crystal & space group & method & remark & result \\
\hline
Bi$_{2}$GeSe$_{4}$ & R-3m, rhombohedral & r2SCAN + SOC & The undoped crystal's own electrons and holes change the coefficient by 10 μV/K or more up to 10¹⁹ per cm³ at 600 K and up to 10²⁰ at 900 K, and the second set's often at heavier doping and lower temperature too. Those values hang on the gap, and on giving electrons and holes the same relaxation time. r2SCAN usually makes a gap too narrow. HSE06 gives these bands a gap of 0.33 eV & Seebeck coefficient S (undoped, DOS scattering, 300 K) -186 uV/K; Seebeck coefficient S (undoped, DOS scattering, 600 K) -154 uV/K; Seebeck coefficient S (undoped, DOS scattering, 900 K) -110 uV/K \\
monoclinic praseodymium aluminium borate & C2/c & r2SCAN meta-GGA & - & r.m.s. amplitude of vibration of boron parallel to the a axis at 298 K 0.065 angstrom; u$_{rms}$(B) along b at 298 K 0.060 angstrom; u$_{rms}$,∥c(B, 298 K) 0.068 angstrom; r.m.s. amplitude of vibration of oxygen parallel to the a axis at 298 K 0.074 angstrom; u$_{rms}$(O) along b at 298 K 0.068 angstrom; u$_{rms}$,∥c(O, 298 K) 0.078 angstrom \\